A surface Ir atom (bonded to O and 9 Ir, and to C of the adsorbate; 1.0 Å below the adsorbate-free surface's top heavy atom; one of 2 alike) beside intact adsorbed dicobalt hexacarbonyl tert-butylacetylene on Ir(111)-(2×2) with 0.25 ML of O in fcc sites (areal coverage of 0.98 per square nanometer) was studied in r2SCAN ΔSCF on r2SCAN+rVV10 geometries (remark: its lab check passed, but had no case like this; at best metastable, as a reacted form is lower), where its Ir 4f7/2 binding energy (referenced to the Fermi level, calibrated to one measured line) equals 60.91 eV, its EB(Ir 4f7/2) − EB(substrate Ir 4f7/2) equals 0.11 eV, its initial-state component of the Ir 4f7/2 binding energy shift with respect to the substrate line equals -0.07 eV and its Ir 4f7/2 XPS shift due to final-state effects, measured from the substrate's own peak equals 0.18 eV.